Simulation summary

[RPBE] Co3Ag (Pm-3m): net moment = 1.32 μB per atom
[DFT-LDA] MnFe (Pm-3m), (110) surface, 9.7 Å film (remark: doubtful): net moment = 1.13 μB per atom